DFT results

We ran DFT-PBEsol on Ba1 Cu1 S3 Y1 (space group Cmcm) (under +3.38% shear between [001] and [010]) and found that its frequency of the lowest Γ-point optical mode (negative values denote imaginary frequencies) is 63.57 cm⁻¹.